DFT results

Calculations on one HCl molecule in Si30C10O55H30 model of organosilicate glass (SiCOH) with a methyl-to-silicon ratio of 1:3 (lowest-energy site in one cell, centered 2.85 Å from the nearest atom of the pristine glass, shortest contact H–O 1.98 Å) with rev-vdW-DF2 on r2SCAN+rVV10 geometries (remark: not checked against measurements; the glass is a bond-switching model) yield a solution energy E_sol (gas-phase reference, negative = bound) of -0.42 eV. Calculations on O trapped at a vacancy of Al in IrAl [Pm-3m] (O next to 4 Al and 1 Ir, one Ir atom moved from its own site to a site of Al, including the vacancy's formation, O taken from O2 gas, removed Al referred to the pure element) with PBEsol on rescaled r2SCAN geometries (remark: not checked against measurements; the real crystal is probably full of vacancies, unlike this ideal one) yield a heat of solution without zero-point correction of 1.65 eV and an energy of solution corrected for zero-point vibrations using r2SCAN frequencies of 1.67 eV.